Computed values

LiCs₃F₄ (#221) was studied in PET-OMAD-S (machine-learned potential) (remark: doubtful: the cell and its end members may not have kept one structure), where its ΔH_mix relative to LiF (Fm-3m) and CsF (Fm-3m) equals 270.4 meV per atom.